Computed values

compound, symmetry, system, method, remark, result
MgPt3, Cmmm, -, GGA-PBEsol, -, bulk modulus 215 GPa
La2Se3S, Imm2, -, MACE-MPA-0+D3(BJ) (machine-learned potential), -, bulk modulus 50 GPa
AuAgS2, "P2_1/c, monoclinic", -, HSE, "doubtful: the k-points may have missed a band edge, or a crossing of bands", calculated widest gap near the Fermi level 1.194 eV; calculated gap between filled and empty levels 1.194 eV
MgCdSe2, Cm, -, HSE, -, calculated smallest direct gap 2.420 eV
SrSbO2Cl (1 0 0), "Cmcm, orthorhombic", 5.6 Å film, HSE12, -, calculated smallest direct gap 3.498 eV
gadolinium monophosphide (1 1 0), "Fm-3m, cubic", 10.0 Å film, HSE, doubtful, spin polarisation near the Fermi level 42.79 %
GaMg8, "I4/mmm, tetragonal", -, r²SCAN, -, lattice constant a 9.360 Å; lattice constant c 4.423 Å; density 2.264 g/cm³; mean distance to the nearest neighbour 3.049 Å; shortest distance between two atoms 3.027 Å
Ga4Pt3RhCa2, "P-4m2, tetragonal", -, r2SCAN+D3(BJ), -, density of states within about 0.4 eV of the Fermi level 0.374 states/eV per atom
GaB4AsP3Sb, P1, -, HSE, -, mean distance from As to its 3 nearest neighbours 2.087 Å
Ba2Cu2O3, C2/m, -, r2SCAN+D4, -, mean electron effective mass 0.93 electron masses
Al8Cu4Zr, "C2/m, monoclinic", -, r²SCAN, -, density of states within about 0.4 eV of the Fermi level 0.306 states/eV per atom
TiHf2N3 (1 0 0), "P2_1/m, monoclinic", 16.2 Å film, GGA-PBEsol, -, density of states within about 0.2 eV of the Fermi level 0.414 states/eV per atom
NbHf2TiC4, "R3m, rhombohedral", "neutral hafnium on the niobium site, 32-atom cell, from the pure elements", PET-OMat-S (machine-learned potential), -, formation energy -0.76 eV
Nb3TiC2As2 (11-20), "P3m1, trigonal", 4.9 Å film, HSE, -, work function 4.13 eV
Al2Ag2Sr, "P4/nmm, tetragonal", -, HSE12s, -, density of states within about 0.2 eV of the Fermi level 0.428 states/eV per atom
Mg2CdZn5O8, P3m1, -, HSE, -, lattice constant a 3.290 Å; lattice constant c 21.19 Å
Sc2S, "P6_3mc, hexagonal", "neutral nitrogen interstitial defect, 24-atom cell", vdW-DF3-opt1, -, density of states within about 0.4 eV of the Fermi level 0.815 states/eV per atom
Nb2WMo6, C2/m, "(100) surface, 12.1 Å film", HSEsol, -, calculated band gap 0.00 eV
PbCs2Cl2At2, "I4/mmm, tetragonal", -, r²SCAN, -, calculated band gap 2.70 eV
Ru4Zr3Sc, "R-3m, rhombohedral", -, r2SCAN+rVV10, -, density of states within about 0.4 eV of the Fermi level 0.285 states/eV per atom
ordered Hg0.5Zn0.5S (0 1 0), "Pna2_1, orthorhombic", 7.9 Å film, LDA, -, ionization potential 6.21 eV
Y8AsP3Te4, "R-3m, rhombohedral", -, GGA-PBEsol, -, density of states within about 0.4 eV of the Fermi level 0.348 states/eV per atom
η-Sn4Au (1 0 0), "Ccce, orthorhombic", 13.1 Å film, PET-MAD-S 1.6 (machine-learned potential), -, surface energy 0.51 J/m²
ZrHf4S4Se6, -, freestanding sheet, HISS, -, electron affinity 4.92 eV